DFT results

At the r²SCAN level, Cu₆Pd₁₂Te (R3̄) shows an electric field gradient V_zz at Cu of 0.60 ×10²¹ V/m², an asymmetry parameter of the electric field gradient at Cu of 0.72, a modulus of the copper nuclear quadrupole coupling e²Qq/h of 3.20 MHz, a highest ν_NQR(Cu) of 1.73 MHz, an electric field gradient V_zz at Te of 5.58 ×10²¹ V/m² and an asymmetry parameter of the electric field gradient at Te of 0.00.
According to r²SCAN, InRh₆Zr₅ (Immm) has an electric field gradient V_zz at In of -3.71 ×10²¹ V/m², an asymmetry parameter of the electric field gradient at In of 0.18, a modulus of the indium nuclear quadrupole coupling e²Qq/h of 69.3 MHz and a highest ν_NQR(In) of 11.5 MHz.
According to r²SCAN, ThK₂F₆ (Immm) has an electric field gradient V_zz at K of 0.63 ×10²¹ V/m², an asymmetry parameter of the electric field gradient at K of 0.51, a modulus of the potassium nuclear quadrupole coupling e²Qq/h of 0.911 MHz, a highest ν_NQR(K) of 0.475 MHz, an electric field gradient V_zz at Th of -25.3 ×10²¹ V/m² and an asymmetry parameter of the electric field gradient at Th of 0.96.
At the r²SCAN level, Ga₉ZnSc₂ (P4/mmm) shows an electric field gradient V_zz at Sc of 0.15 ×10²¹ V/m², an asymmetry parameter of the electric field gradient at Sc of 0.00, a modulus of the scandium nuclear quadrupole coupling e²Qq/h of 0.778 MHz, a highest ν_NQR(Sc) of 0.167 MHz, an electric field gradient V_zz at Zn of 0.88 ×10²¹ V/m² and an asymmetry parameter of the electric field gradient at Zn of 0.00.